Computed values

With r2SCAN meta-GGA, we obtain for tetragonal InSc3Y2N6 [No. 99] a lattice constant a of 3.307 Å and a lattice constant c of 14.03 Å. With DFT (PBEsol), we obtain for a zinc-for-nickel substitution (next to 2 Ir and 10 Ni) in cubic Ni7Ir [No. 225] (site fraction 1/28) a lattice constant a of 7.065 Å, a mean distance from the doped site to its 12 nearest neighbours of 2.520 Å and a change in volume per atom of 0.604 %. Calculations on tetragonal Rh9WSc2 [No. 123] with r2SCAN meta-GGA yield a lattice constant a of 3.869 Å and a lattice constant c of 11.67 Å. Calculations on a tin-for-antimony substitution (site 4 of 4) in orthorhombic AlGa5As2Sb4 [No. 25] (site fraction 1/8) with r2SCAN meta-GGA yield a lattice constant a of 4.227 Å, a lattice constant b of 4.193 Å, a lattice constant c of 18.17 Å, a mean distance from the doped site to its 4 nearest neighbours of 2.636 Å and a change in volume per atom of 0.008 %. With r2SCAN meta-GGA, we obtain for Cu2O3 [Cmmm] a lattice constant a of 7.306 Å, a lattice constant b of 9.437 Å and a lattice constant c of 2.866 Å. With r2SCAN meta-GGA, we obtain for monoclinic MnCaF5 [No. 15] (remark: not the ground state) a lattice constant a of 8.991 Å, a lattice constant b of 6.403 Å and a lattice constant c of 7.833 Å. With HSE06 hybrid DFT, we obtain for a boron-for-nitrogen substitution in orthorhombic CN [No. 58] (site fraction 1/16) a lattice constant a of 3.911 Å, a lattice constant b of 5.297 Å, a lattice constant c of 2.379 Å, a mean distance from the doped site to its 3 nearest neighbours of 1.525 Å and a change in volume per atom of 1.570 %. With r2SCAN meta-GGA, we obtain for a zinc-for-manganese substitution in tetragonal MnCsF4 [No. 85] (site fraction 1/4) a lattice constant a of 7.913 Å, a lattice constant c of 6.358 Å, a mean distance from the doped site to its 4 nearest neighbours of 2.011 Å and a change in volume per atom of -0.710 %. Calculations on tetragonal Al8AgY2 [No. 123] with r2SCAN meta-GGA yield a lattice constant a of 4.327 Å and a lattice constant c of 11.16 Å. Calculations on cubic SnZr3 [No. 221] with r2SCAN meta-GGA yield a lattice constant a of 4.467 Å, a density of 7.311 g/cm³, a mean distance to the nearest neighbour of 3.158 Å and a shortest distance between two atoms of 3.158 Å. Calculations on an antimony-for-aluminum substitution in D03 triiron aluminide (site fraction 1/8) with r2SCAN meta-GGA yield a lattice constant a of 5.810 Å, a mean distance from the doped site to its 8 nearest neighbours of 2.581 Å and a change in volume per atom of 1.272 %. With r2SCAN meta-GGA, we obtain for Hf4NbZn5 [P4/mmm] a lattice constant a of 3.323 Å, a lattice constant c of 15.68 Å, a density of 10.87 g/cm³, a mean distance to the nearest neighbour of 2.817 Å and a shortest distance between two atoms of 2.764 Å.